Computed values

PET-OMAD-S+D3(BJ) (machine-learned potential) gives orthorhombic hafnium zirconium titanium oxide (Hf<sub>2</sub>ZrTiO<sub>8</sub>) (Pmm2) (external pressure of 4.5 GPa) an average volume per atom of 10.2 A^3/atom.